Calculated properties

When the C_O–Sn_Hf center in monoclinic hafnium oxide (space group P21/c) (O site in a shell of 3 Hf, mean radius 2.08 Å, charge states +2 and +1 with net moments of 0 μB and 1 μB respectively, the +2 state being metastable) is calculated with HISS (remark: a lower electronic state was found; one charge is never the lowest (negative U); the host also self-traps holes; such barriers missed their lab check, and real ones can be far lower), the hole capture barrier Eb (classical, CCD, initial charge state q = +1) is 0.42 eV and the Marcus hole-capture barrier, q = +1 is 0.35 eV.